Compound  Space group  System  Method  Remark  net spin magnetisation per cell [μ_B]  Largest atomic spin magnetic moment [μ_B]
H$_4$MnO$_2$Br$_2$  C2/m  neutral hydrogen vacancy, 36 atoms per supercell  optB88-vdW  not the ground state  19  4.500
Co$_3$Cs$_2$S$_4$  C2/m  rubidium at the cesium position, 1 out of 8  r2SCAN+rVV10  -  36  2.497